Simulation summary

According to r²SCAN + transition-state theory with a kT/h prefactor, DB_Si (back-bonded to 1 Ge + 1 O + 1 Si) in the near-interface region of SiO2/Si0.5Ge0.5(001) with Si0.5Ge0.5 strained in plane to Si (0.7 Å into the Si0.5Ge0.5 from interface 2, total charge 0, reaction: Si-H + HF → Si-F + H2) (remark: one path at one site in one model; the products have a lower arrangement; not checked against measurements) has a zero-point-corrected log10 of the reverse reaction rate in s⁻¹ at 125 °C of -7.7 and a zero-point-corrected log10 of the reverse reaction rate in s⁻¹ at 400 °C of 0.9.
According to RPBE + transition-state theory with a kT/h prefactor, an O vacancy near the interface of amorphous HfO2 on monolayer MoS2 (1.6 Å into the amorphous HfO2 from interface 2, total charge 0, reaction: the O vacancy + H2 → 2 H on its cations) (remark: one path at one site in one model; not checked against measurements) has a zero-point-corrected log10 of the reverse reaction rate in s⁻¹ at 125 °C of 6.5 and a zero-point-corrected log10 of the reverse reaction rate in s⁻¹ at 400 °C of 9.4.
At the r²SCAN+rVV10 + transition-state theory with a kT/h prefactor level, a dangling bond of C3≡Si• type near the SiO2/4H-SiC(11-20) interface (0.8 Å into the 4H-SiC from interface 1, total charge 0, reaction: Si-H + H′2 → Si-H′ + HH′) (remark: one path at one site in one model; an end point may not be fully relaxed; the path dips below its end; the products have a lower arrangement; the same calculation in HSE06 missed its lab check) shows a zero-point-corrected log10 of the reverse reaction rate in s⁻¹ at 125 °C of -19.0 and a zero-point-corrected log10 of the reverse reaction rate in s⁻¹ at 400 °C of -5.7.
According to HSE06 + transition-state theory with a kT/h prefactor, a Si3≡Si• dangling bond near the Al2O3/Si(001) interface (0.5 Å into the Si from interface 2, the lower (001) face of Si against Al2O3, total charge 0, reaction: among the atoms of Si-Cl + H2O, a step that breaks Si-Cl, Al-O and O-H and forms Si-O, Al-Cl and O-H) (remark: one path at one site in one model; a more direct path may be much lower; more than one step, with one saddle converged; the products have a lower arrangement; not checked against measurements) has a zero-point-corrected log10 of the reverse reaction rate in s⁻¹ at 125 °C of -0.4 and a zero-point-corrected log10 of the reverse reaction rate in s⁻¹ at 400 °C of 5.3.
At the HSE06 + transition-state theory with a kT/h prefactor level, a Ga dangling bond (backed by three N) near the interface of SiO2 on the polar faces of Al0.25Ga0.75N (0.6 Å into the Al0.25Ga0.75N from interface 1, the metal face, (0001), of Al0.25Ga0.75N against SiO2, total charge 0, reaction: among the atoms of Ga-H + HF, a step that breaks Ga-H and F-H and forms Al-F and H-H) (remark: one path at one site in one model; a more direct path may be much lower; an end point may not be fully relaxed; not checked against measurements) shows a zero-point-corrected log10 of the reverse reaction rate in s⁻¹ at 125 °C of 5.5 and a zero-point-corrected log10 of the reverse reaction rate in s⁻¹ at 400 °C of 8.7.
At the HISS + transition-state theory with a kT/h prefactor level, a Si dangling bond (backed by two N and one O) near the interface of SiO2 on Si3N4 (0.7 Å into the amorphous Si3N4 from interface 2, total charge +1, reaction: Si-H → bare Si + H on a nearby anion) (remark: one path at one site in one model; not checked against measurements) shows a zero-point-corrected log10 of the reverse reaction rate in s⁻¹ at 125 °C of -17.9 and a zero-point-corrected log10 of the reverse reaction rate in s⁻¹ at 400 °C of -5.1.
According to HISS + transition-state theory with a kT/h prefactor, Si dangling bond with two N and one O back bonds near the Si(001)/Si2N2O interface (3.4 Å into the amorphous Si2N2O from interface 2, total charge 0, reaction: Si• + HF → Si-F + H) (remark: one path at one site in one model; the released atom ends up bonded, not free; an end point may not be fully relaxed; more than one step, with one saddle converged; not checked against measurements) has a zero-point-corrected log10 of the reverse reaction rate in s⁻¹ at 125 °C of -18.8 and a zero-point-corrected log10 of the reverse reaction rate in s⁻¹ at 400 °C of -5.6.
According to HISS + transition-state theory with a kT/h prefactor, a Si dangling bond (backed by three Si, a centre of the Pb family) near the interface of Si(001)/SiO2 interface (0.9 Å into the Si from interface 1, total charge 0, reaction: Si• + H2 → Si-H + H) (remark: one path at one site in one model; the released atom ends up bonded, not free; the products have a lower arrangement; the same calculation in HSE06 missed its lab check) has a zero-point-corrected log10 of the reverse reaction rate in s⁻¹ at 125 °C of 7.4 and a zero-point-corrected log10 of the reverse reaction rate in s⁻¹ at 400 °C of 9.9.
According to HISS + transition-state theory with a kT/h prefactor, an O vacancy near the interface of SiO2 on Si0.75Ge0.25(001) strained to Si (5.7 Å into the amorphous SiO2 from interface 1, total charge 0, reaction: Si-Si + NH3 → Si-NH2 + H-Si) (remark: one path at one site in one model; an end point may not be fully relaxed; may include a change elsewhere in the stack; not checked against measurements) has a zero-point-corrected log10 of the reverse reaction rate in s⁻¹ at 125 °C of -18.9 and a zero-point-corrected log10 of the reverse reaction rate in s⁻¹ at 400 °C of -5.7.
At the HSE06 + transition-state theory with a kT/h prefactor level, V_N near the Si3N4/Al0.25Ga0.75N interface on the polar faces of Al0.25Ga0.75N (1.4 Å into the amorphous Si3N4 from interface 2, the N face, (000-1), of Al0.25Ga0.75N against Si3N4, total charge +1, reaction: the N vacancy + H2 → 2 H on its cations) (remark: one path at one site in one model; the bonds that change differ from those named; not checked against measurements) shows a zero-point-corrected log10 of the reverse reaction rate in s⁻¹ at 125 °C of -0.8 and a zero-point-corrected log10 of the reverse reaction rate in s⁻¹ at 400 °C of 5.1.
At the HISS + transition-state theory with a kT/h prefactor level, V_N near the Al0.25Ga0.75N/GaN(0001) interface, with the Al0.25Ga0.75N pseudomorphic (4.2 Å into the GaN from interface 1, the Ga face, (0001), of GaN against Al0.25Ga0.75N, total charge +2, reaction: H in the N vacancy → the vacancy + H on a nearby anion) (remark: one path at one site in one model; the products have a lower arrangement; not checked against measurements) shows a zero-point-corrected log10 of the reverse reaction rate in s⁻¹ at 125 °C of 2.4 and a zero-point-corrected log10 of the reverse reaction rate in s⁻¹ at 400 °C of 6.9.
According to r²SCAN + transition-state theory with a kT/h prefactor, vacant O site near the boundary between non-crystalline HfO2 and non-crystalline SiO2 (model 2) (5.3 Å into the amorphous SiO2 from interface 1, total charge 0, reaction: Si-Si + a free H atom → Si• + H-Si, or a bridge of H) (remark: one path at one site in one model; not checked against measurements) has a zero-point-corrected log10 of the reverse reaction rate in s⁻¹ at 125 °C of -7.8 and a zero-point-corrected log10 of the reverse reaction rate in s⁻¹ at 400 °C of 0.9.
According to r²SCAN+rVV10 + transition-state theory with a kT/h prefactor, V_O close to the interface of SiO2 with unstrained Si0.25Ge0.75(001) (1.4 Å into the amorphous SiO2 from interface 1, total charge 0, reaction: Si-Si + H2 → Si-H + H-Si) (remark: one path at one site in one model; the products have a lower arrangement; not checked against measurements) has a zero-point-corrected log10 of the reverse reaction rate in s⁻¹ at 125 °C of -8.7 and a zero-point-corrected log10 of the reverse reaction rate in s⁻¹ at 400 °C of 0.3.
At the HSE06 + transition-state theory with a kT/h prefactor level, a regular nitrogen atom near the interface of Si4O5N2 on silicon(001) (0.1 Å into the amorphous Si4O5N2 from interface 2, total charge +1, reaction: H in a bond of the channel → H on the interface's N) (remark: one path at one site in one model; not checked against measurements) shows a zero-point-corrected log10 of the reverse reaction rate in s⁻¹ at 125 °C of -9.8 and a zero-point-corrected log10 of the reverse reaction rate in s⁻¹ at 400 °C of -0.3.
According to r²SCAN + transition-state theory with a kT/h prefactor, an unbroken Zn-O bond near the interface between amorphous Al2O3 and ZnO(11-20) (0.1 Å into the ZnO from interface 1, total charge 0, reaction: Zn-O + H2 → Zn-H + H-O) (remark: one path at one site in one model; not checked against measurements) has a zero-point-corrected log10 of the reverse reaction rate in s⁻¹ at 125 °C of 8.0 and a zero-point-corrected log10 of the reverse reaction rate in s⁻¹ at 400 °C of 10.2.
According to r²SCAN + transition-state theory with a kT/h prefactor, a regular near-interface Ge–Ge bond in GeO2/Ge(001) model 2 (0.0 Å into the Ge from interface 1, total charge 0, reaction: Ge-Ge + HF → Ge-F + H-Ge) (remark: one path at one site in one model; may include a change elsewhere in the stack; the products have a lower arrangement; not checked against measurements) has a zero-point-corrected log10 of the reverse reaction rate in s⁻¹ at 125 °C of -0.4 and a zero-point-corrected log10 of the reverse reaction rate in s⁻¹ at 400 °C of 5.3.